{"compound": "tetragonal Sr2La4Sb3O2", "space_group": "I4/mmm", "method": "r2SCAN+rVV10", "unsigned quadrupole coupling constant (QCC) of La [MHz]": 57.5, "max. NQR freq. (La) [MHz]": 12.1, "oxygen electric field gradient (Vzz) [×10²¹ V/m²]": 0.32, "EFG asymmetry parameter η at the O site": 0.00, "unsigned quadrupole coupling constant (QCC) of O [MHz]": 0.198, "max. NQR freq. (O) [MHz]": 0.059}
{"compound": "rhombohedral RbCr(CO3)2", "space_group": "R-3", "method": "r2SCAN+U", "unsigned quadrupole coupling constant (QCC) of O [MHz]": 7.86, "max. NQR freq. (O) [MHz]": 2.10}
{"compound": "monoclinic KBiCuCl5", "space_group": "C2/c", "method": "r2SCAN+rVV10", "unsigned quadrupole coupling constant (QCC) of Bi [MHz]": 186, "max. NQR freq. (Bi) [MHz]": 30.8, "copper electric field gradient (Vzz) [×10²¹ V/m²]": 1.04, "EFG asymmetry parameter η at the Cu site": 0.39, "unsigned quadrupole coupling constant (QCC) of Cu [MHz]": 5.55, "max. NQR freq. (Cu) [MHz]": 2.84}
{"compound": "tetragonal Ti3Ru2Zn", "space_group": "P4/mmm", "method": "r2SCAN", "unsigned quadrupole coupling constant (QCC) of Zn [MHz]": 4.58, "max. NQR freq. (Zn) [MHz]": 1.37}
{"compound": "MgMnP2O7", "space_group": "P21/c", "method": "r2SCAN+U", "unsigned quadrupole coupling constant (QCC) of Mn [MHz]": 25.6, "max. NQR freq. (Mn) [MHz]": 7.02}
{"compound": "KNaAgCl3", "space_group": "P21/m", "method": "r2SCAN+rVV10", "unsigned quadrupole coupling constant (QCC) of Na [MHz]": 1.05, "max. NQR freq. (Na) [MHz]": 0.574, "silver electric field gradient (Vzz) [×10²¹ V/m²]": 5.07, "EFG asymmetry parameter η at the Ag site": 1}
{"compound": "hexagonal KAs4O6(N3)", "space_group": "P6/mmm", "method": "r2SCAN", "unsigned quadrupole coupling constant (QCC) of As [MHz]": 196, "max. NQR freq. (As) [MHz]": 98.1, "oxygen electric field gradient (Vzz) [×10²¹ V/m²]": 10.4, "EFG asymmetry parameter η at the O site": 0.94, "unsigned quadrupole coupling constant (QCC) of O [MHz]": 6.44, "max. NQR freq. (O) [MHz]": 1.72}
{"compound": "trigonal Ag2GaAl2", "space_group": "P-3m1", "method": "r2SCAN", "unsigned quadrupole coupling constant (QCC) of Al [MHz]": 3.83, "max. NQR freq. (Al) [MHz]": 1.15}
{"compound": "MnCu3Au3", "space_group": "P63/m", "method": "r2SCAN", "unsigned quadrupole coupling constant (QCC) of Cu [MHz]": 10.3, "max. NQR freq. (Cu) [MHz]": 5.17}
{"compound": "tetragonal CaLaPd5P2", "space_group": "P4/mmm", "method": "r2SCAN", "unsigned quadrupole coupling constant (QCC) of La [MHz]": 27.9, "max. NQR freq. (La) [MHz]": 5.97, "phosphorus electric field gradient (Vzz) [×10²¹ V/m²]": 7.68, "EFG asymmetry parameter η at the P site": 0.00}
{"compound": "hexagonal Y3Rh9Si2Bi3", "space_group": "P-62m", "method": "r2SCAN", "unsigned quadrupole coupling constant (QCC) of Bi [MHz]": 57.6, "max. NQR freq. (Bi) [MHz]": 9.19}
{"compound": "hexagonal ScNi2In", "space_group": "P63/mmc", "method": "r2SCAN", "unsigned quadrupole coupling constant (QCC) of Ni [MHz]": 4.26, "max. NQR freq. (Ni) [MHz]": 2.13, "indium electric field gradient (Vzz) [×10²¹ V/m²]": -10.4, "EFG asymmetry parameter η at the In site": 0.00, "unsigned quadrupole coupling constant (QCC) of In [MHz]": 194, "max. NQR freq. (In) [MHz]": 32.3}
{"compound": "rhombohedral CsZn2MnI8", "space_group": "R-3", "method": "r2SCAN+U+rVV10", "unsigned quadrupole coupling constant (QCC) of Zn [MHz]": 4.06, "max. NQR freq. (Zn) [MHz]": 1.22, "manganese electric field gradient (Vzz) [×10²¹ V/m²]": -0.37, "EFG asymmetry parameter η at the Mn site": 0.00, "unsigned quadrupole coupling constant (QCC) of Mn [MHz]": 2.92, "max. NQR freq. (Mn) [MHz]": 0.875}
{"compound": "hexagonal Y3Ni2PdAl3", "space_group": "P-62m", "method": "r2SCAN", "unsigned quadrupole coupling constant (QCC) of Al [MHz]": 0.366, "max. NQR freq. (Al) [MHz]": 0.109}
{"compound": "trigonal SrCaAu2As2", "space_group": "P-3m1", "method": "r2SCAN", "unsigned quadrupole coupling constant (QCC) of Ca [MHz]": 0.106, "max. NQR freq. (Ca) [MHz]": 0.023, "arsenic electric field gradient (Vzz) [×10²¹ V/m²]": -15.8, "EFG asymmetry parameter η at the As site": 0.00, "unsigned quadrupole coupling constant (QCC) of As [MHz]": 119, "max. NQR freq. (As) [MHz]": 59.6}
{"compound": "CaMgB6O8(OH)6·3H2O", "space_group": "P2/c", "method": "r2SCAN", "unsigned quadrupole coupling constant (QCC) of Mg [MHz]": 10.2, "max. NQR freq. (Mg) [MHz]": 2.96}
{"compound": "monoclinic Zr2TiNiPd3As4", "space_group": "Pm", "method": "r2SCAN", "unsigned quadrupole coupling constant (QCC) of Ni [MHz]": 2.20, "max. NQR freq. (Ni) [MHz]": 1.24}
{"compound": "triclinic C7H7Cl2CuNO", "space_group": "P-1", "method": "r2SCAN+rVV10", "unsigned quadrupole coupling constant (QCC) of Cu [MHz]": 55.7, "max. NQR freq. (Cu) [MHz]": 28.2, "oxygen electric field gradient (Vzz) [×10²¹ V/m²]": -12.9, "EFG asymmetry parameter η at the O site": 0.12, "unsigned quadrupole coupling constant (QCC) of O [MHz]": 8.00, "max. NQR freq. (O) [MHz]": 2.39}
{"compound": "tetragonal Pd6GeSb", "space_group": "P4/mmm", "method": "r2SCAN", "unsigned quadrupole coupling constant (QCC) of Sb [MHz]": 44.9, "max. NQR freq. (Sb) [MHz]": 13.5}
{"compound": "tetragonal La2CoRh3As4", "space_group": "P-4m2", "method": "r2SCAN", "unsigned quadrupole coupling constant (QCC) of Co [MHz]": 20.8, "max. NQR freq. (Co) [MHz]": 4.46}
{"compound": "triclinic Rb2B2P2O9", "space_group": "P-1", "method": "r2SCAN", "unsigned quadrupole coupling constant (QCC) of B [MHz]": 0.644, "max. NQR freq. (B) [MHz]": 0.324, "phosphorus electric field gradient (Vzz) [×10²¹ V/m²]": -4.61, "EFG asymmetry parameter η at the P site": 0.04}
{"compound": "hexagonal Nb6NiAl2", "space_group": "P-62m", "method": "r2SCAN", "unsigned quadrupole coupling constant (QCC) of Al [MHz]": 7.41, "max. NQR freq. (Al) [MHz]": 2.22}
{"compound": "monoclinic Sr2BiIrO6", "space_group": "P21/c", "method": "r2SCAN", "unsigned quadrupole coupling constant (QCC) of Bi [MHz]": 65.7, "max. NQR freq. (Bi) [MHz]": 10.6}
{"compound": "monoclinic Tl3MnAl2Te6", "space_group": "C2/m", "method": "r2SCAN+rVV10", "unsigned quadrupole coupling constant (QCC) of Al [MHz]": 0.806, "max. NQR freq. (Al) [MHz]": 0.236}
{"compound": "ScZnAlSn", "space_group": "Pmmm", "method": "r2SCAN", "unsigned quadrupole coupling constant (QCC) of Zn [MHz]": 8.67, "max. NQR freq. (Zn) [MHz]": 2.30, "aluminum electric field gradient (Vzz) [×10²¹ V/m²]": 2.21, "EFG asymmetry parameter η at the Al site": 0.56, "unsigned quadrupole coupling constant (QCC) of Al [MHz]": 7.82, "max. NQR freq. (Al) [MHz]": 2.23}
{"compound": "trigonal RbMgAcBr6", "space_group": "P-31c", "method": "r2SCAN+rVV10", "unsigned quadrupole coupling constant (QCC) of Br [MHz]": 63.4, "max. NQR freq. (Br) [MHz]": 35.4}
{"compound": "orthorhombic TaCrP", "space_group": "Pnma", "method": "r2SCAN", "unsigned quadrupole coupling constant (QCC) of Cr [MHz]": 6.74, "max. NQR freq. (Cr) [MHz]": 3.37, "phosphorus electric field gradient (Vzz) [×10²¹ V/m²]": 2.06, "EFG asymmetry parameter η at the P site": 0.21}
{"compound": "tetragonal RuPtAl2", "space_group": "P4/mmm", "method": "r2SCAN", "unsigned quadrupole coupling constant (QCC) of Al [MHz]": 3.51, "max. NQR freq. (Al) [MHz]": 0.981}
{"compound": "triclinic C14H10N2NiO4S4", "space_group": "P-1", "method": "r2SCAN+rVV10", "unsigned quadrupole coupling constant (QCC) of Ni [MHz]": 49.8, "max. NQR freq. (Ni) [MHz]": 24.9}
{"compound": "rhombohedral SrPd2CuGa4", "space_group": "R-3m", "method": "r2SCAN", "unsigned quadrupole coupling constant (QCC) of Pd [MHz]": 25.6, "max. NQR freq. (Pd) [MHz]": 7.69, "copper electric field gradient (Vzz) [×10²¹ V/m²]": -0.96, "EFG asymmetry parameter η at the Cu site": 0.00, "unsigned quadrupole coupling constant (QCC) of Cu [MHz]": 5.13, "max. NQR freq. (Cu) [MHz]": 2.57}
{"compound": "tetragonal ThAsS", "space_group": "P4/nmm", "method": "r2SCAN", "unsigned quadrupole coupling constant (QCC) of As [MHz]": 157, "max. NQR freq. (As) [MHz]": 78.5, "sulfur electric field gradient (Vzz) [×10²¹ V/m²]": -2.49, "EFG asymmetry parameter η at the S site": 0.00, "unsigned quadrupole coupling constant (QCC) of S [MHz]": 4.18, "max. NQR freq. (S) [MHz]": 2.09}
{"compound": "orthorhombic PuI2Cl", "space_group": "Immm", "method": "r2SCAN+rVV10", "unsigned quadrupole coupling constant (QCC) of Cl [MHz]": 10.0, "max. NQR freq. (Cl) [MHz]": 5.00}